With r²SCAN with semicore states, we obtain for a Zn atom (bonded to 4 O at 1.90 to 2.10 Å) in amorphous InGaZnO4 of low density (5.24 g/cm³) (defect-free, quenched sample 8) (remark: such values missed their lab check; a learned potential made the glass) a C_Q (e²qQ/h) of ⁶⁷Zn of -23.3 MHz.

Calculations on a surface O atom (bonded to Si, and to Al of the adsorbate; 0.4 Å below the adsorbate-free surface's top heavy atom) beside reacted AlMe3 (split into C2H6Al (on O) and CH3 (on Si)) on CH<sub>3</sub>-functionalized a-SiO<sub>2</sub> with 4.1 Si-CH<sub>3</sub> sites per nm² (adsorbed at a surface density of 0.69 × 10¹⁴ per cm²) with PBEsol ΔSCF on r²SCAN+rVV10 geometries (remark: its lab check passed, but had no case like this; one small patch, and a learned potential made the glass; other products may be lower) yield an O 1s BE (vs. E<sub>vac</sub> of the adsorbate-free surface, one-point calibration to experiment) of 536.33 eV and an O 1s CLS relative to the substrate component of -0.98 eV.

Calculations on the point defect Ca<sub>Ga</sub> in wurtzite gallium(III) nitride (spin magnetic moments of 1 and 0 μB in charge states 0 and -1, respectively) with DFT-r2SCAN (remark: from an extrapolated curve; such values missed their lab check) yield a lattice relaxation energy in charge state 0, starting from the relaxed structure of charge state -1 of 0.18 eV and an electron–phonon coupling strength (Huang–Rhys factor) in charge state 0, from the geometry of charge state -1 of 3.2.

With HSE06-D3(BJ)//r²SCAN+rVV10, we obtain for the reaction Hf(CH3)3* + F* + Al(CH3)3(g) → Hf(CH3)4* + AlF(CH3)2(g) at a top Hf atom (originally bonded to 5 F and 1 O) on F-covered amorphous HfO<sub>2</sub> (6.7 F atoms/nm²) (periodic surface cell, 1.19 nm² in area) (remark: not checked against measurements; a state may be metastable; one patch of a glass that a learned potential made; the surface is metastable, as it has a lower form) a ligand-uptake reaction energy of 1.09 eV.

With DFT-r2SCAN, we obtain for Si at the Σ7 (21-30) symmetric tilt boundary about [0001] in hcp Ru (substitutional (Ru replaced), solute loading 3.28 atoms per nm²) (remark: the solute changed the boundary's structure) a minimum Si–Ru separation of 2.33 Å, a Bader-analysis charge state of the silicon solute (negative = electrons gained) of 0.66 e and a change in grain boundary normal expansion with respect to the clean boundary of -0.17 Å.

With DFT-HSE06, we obtain for the point defect Ti<sub>Si</sub> in diamond cubic silicon [Fd-3m] (charge -1, spin 1/2, about D2d symmetry, nucleus: Si with 3 Si at 2.33 to 2.34 Å and 1 Ti at 2.50 Å, 2.5 Å from the atom with the most spin, mean of 4 alike) (remark: sensitive to the k-mesh; the isotropic part lacks core polarization) a ²⁹Si isotropic hf coupling (A<sub>xx</sub> + A<sub>yy</sub> + A<sub>zz</sub>)/3 of 35.8 MHz and a ²⁹Si anisotropic hyperfine parameter b (with A∥ = a + 2b) of 1.52 MHz.

Calculations on the reaction MoF6 → MoF4* + F* + F* (in which further bonds part too) on clean Mo(110) (1.12 nm² of surface per supercell) with RPBE//r²SCAN+rVV10 (remark: r2SCAN+rVV10 missed its lab check on barriers) yield a ΔE‡ (from the adsorbed state) of 0.05 eV and an E<sub>TS</sub> relative to the separated reactants of -1.36 eV.

Calculations on the point defect Ir<sub>Al</sub> in alpha-aluminum oxide (spin magnetic moments of 2 and 1 μB in charge states +2 and +1, respectively) with DFT-HSE06 yield a (2+/1+) defect level above the top of the valence band of 1.11 eV and a (2+/1+) defect level below the bottom of the conduction band of 7.01 eV.

Calculations on a Zn atom (bonded to 4 O; 3.69 Å from the defect) at an O vacancy (charge 0; the missing O was bonded to 2 Ga and 1 Zn; nearest metals Ga at 1.6 Å, Ga at 1.6 Å, Zn at 2.4 Å, Zn at 3.2 Å and Zn at 3.6 Å) in amorphous phase of In-Ga-Zn-O with 1:1:2 cation stoichiometry with DFT-r2SCAN (remark: not checked against measurements; a learned potential made the glass; with the core hole its sign may differ) yield an initial-state Zn 1s core-level binding energy shift relative to the Zn average in the defect-free film of 0.22 eV and an initial-state Zn 1s core-level binding energy shift relative to the same atom in the defect-free structure of -0.02 eV.

Calculations on *CH<sub>3</sub>C(N)NC(CH<sub>2</sub>)CHO + *O → *CH<sub>3</sub>C(N)NC(CH<sub>2</sub>)CO + *OH on Cu(111) with rev-vdW-DF2 (remark: not checked against measurements) yield a ΔE<sub>r</sub> (each adsorbed species calculated separately) of -0.05 eV.

Calculations on the point defect C<sub>i</sub> in beta-silicon nitride (spin magnetic moments of 2 and 1 μB in charge states 0 and -1, respectively) with DFT-HSE06 (remark: such energies were too low in their lab check) yield a photon energy of vertical emission on electron capture at charge 0, if radiative of 1.99 eV, an E<sub>abs</sub> for electron photoemission to the conduction band from q = -1 (vertical) of 4.85 eV, a vertical emission energy for recombination of a valence band hole with the defect in charge state -1 of 0.91 eV and a vertical excitation energy from the VBM to the defect level, initial charge state 0 of 3.78 eV.

Calculations on the Zr solute–vacancy exchange jump into a neighboring Al site of aluminum [Fm-3m] (2.83 Å hop along (0, 0.5, 0.5) in fractional coordinates) with RPBE + a wind-force scattering model (remark: the same calculation in r2SCAN missed its lab check) yield an electron-wind coefficient K = Z*<sub>wind</sub> ρ for current along the jump (negative for a push along the electron flow) of -708 uOhm cm.